1. monoclinic HfO2 [P21/c], Ag on Hf's site, charge -2, spin 1/2, about C1 symmetry, nucleus: O with 4 Hf at 2.10 to 2.27 Å, 4.47 Å from the atom with the most spin: HSE ¹⁷O principal hyperfine coupling constant (smallest in magnitude) -2.72 MHz, ¹⁷O A-tensor eigenvalue of intermediate magnitude -2.78 MHz, principal component of A(¹⁷O) with the largest absolute value -9.29 MHz, core spin-polarisation contribution to A_iso(¹⁷O) 1.68 MHz